At the DFT-PBEsol level, Cr$_{3}$S$_{4}$(001) surface (C2/m) (5.2 Å thin film) (remark: not the ground state) shows a density of states within about 0.2 eV of the Fermi level of 0.702 states/eV per atom, a spin polarisation near the Fermi level of 14.74 % and a largest spin moment on one atom of 1.286 μB.
According to DFT (LDA), ordered Si$_{0.5}$Ge$_{2.5}$C (P$\bar{4}$2m) (remark: doubtful) has a density of states within about 0.4 eV of the Fermi level of 0.089 states/eV per atom.
According to DFT-PBEsol, a neutral In vacancy defect (Vac$_\text{In}$) in TlInS$_{2}$-II (R$\bar{3}$m) (28 atoms per supercell, pure elements as reference) has a formation energy of 4.18 eV.
According to LDA (VWN), ScSbSeTe2 (R3m) has a calculated band gap of 0.00 eV.
According to DFT (LDA), C49 ZrSi$_{2}$(110) surface (10.7 Å thin film) has a work function of 3.40 eV. Experiment gives ZrSi2 (Cmcm) a work function of 3.95 eV.
According to r2SCAN+D3(BJ)-ATM, a neutral Sn interstitial (Sn$_\text{i}$) in NbSnS$_{4}$ (P2/m) (24-site supercell) has a density of states within about 0.4 eV of the Fermi level of 0.314 states/eV per atom.
According to DFT-r2SCAN, LaNi$_{2}$P$_{2}$ (I4/mmm) has a formation energy of -1.06 eV/atom.
According to PET-OMat-S (machine-learned potential), a 2D sheet of SnBiSbTe$_{4}$ (C2/m) (1 ML) (remark: doubtful: it includes the strain energy of another functional's geometry) has a formation energy of -0.21 eV/atom.
At the DFT-PBEsol level, ε-TiO(10$\bar{1}$1) surface (7.1 Å thin film) shows a work function of 3.54 eV. In experiments on TiO (phase not stated), the work function is 4.7 eV (photoemission spectroscopy).
According to PBEsol+U, Ti$_{2}$GeO$_{6}$ (C222) (remark: doubtful: it includes the strain energy of another functional's geometry) has an energy of mixing from TiO2 and GeO2 in the P6222 structure of -20.79 meV/atom.
According to PET-OMat-S (machine-learned potential), In$_{6}$AlGaN$_{8}$ (Cm) (remark: doubtful: the cell and its end members may not have kept one structure) has an energy of mixing from In3AlN4 and In3GaN4 in the C2/m structure of 0.692 meV/atom.
According to HSEsol, rock-salt SnTe(001) surface (Fm$\bar{3}$m) (16.0 Å thin film) has a calculated smallest direct gap of 0.575 eV. Experimentally, bulk SnTe (NaCl type, Fm-3m) has a band gap of 0.18 eV (300 K).
According to MACE-MPA-0+D3(BJ) (machine-learned potential), Hf$_{2}$AsO$_{2}$Cl (P2$_{1}$) has a bulk modulus of 124 GPa.
According to DFT-PBEsol, Zn$_{3}$Ag (Imm2) has a volume of 14.6 Å³/atom.
According to DFT-r2SCAN, the neutral B interstitial (B$_\text{i}$) in Zr$_{3}$Ti$_{2}$Si$_{3}$ (P6$_{3}$/mcm) (32-site supercell) has a density of states within about 0.4 eV of the Fermi level of 0.563 states/eV per atom.
At the DFT (LDA) level, a sheet of Hf2TiS6 (C2/m) (2 layers) shows an electron affinity of 5.85 eV.